Simulation summary

Task: estimate the DFT (PBE) result for tetragonal Nb4Pd3P8 in P-4m2.
Answer: density of states within about 0.4 eV of the Fermi level 0.421 states/eV per atom

Task: estimate the DFT (PBE) result for monoclinic MoMnN in P2/c.
Answer: density of states within about 0.4 eV of the Fermi level 0.709 states/eV per atom, spin polarisation near the Fermi level 6.34 %, largest spin moment on one atom 2.249 μB and energy relative to the I-4m2 order 0.194 meV/atom